Crystal  Case  Functional  Remark  Result
180° (100) wall between ferroelectric domains of Pca21 orthorhombic ZrO2  with the tetragonal pattern kept and the polar layers in register, strained across the polar axis by 0% along a and -3% along b  LDA on r²SCAN+rVV10 geometries  not checked against measurements  EDW 289.3 mJ/m²; domain-wall migration barrier for a one-step shift of the whole wall, with O staying in its cation tetrahedron 75.0 mJ/m²
180° (010) wall between ferroelectric domains of Pca21 orthorhombic Hf0.5Zr0.5O2  with the tetragonal pattern kept and the polar layers shifted by half a cell, cations ordered in planes that alternate along c  PBEsol  not checked against measurements  EDW 317.9 mJ/m²; domain-wall migration barrier for a one-step shift of the whole wall, with O staying in its cation tetrahedron 94.1 mJ/m²; cross-wall polarization change (O staying in its cation tetrahedron) 108.8 μC cm⁻²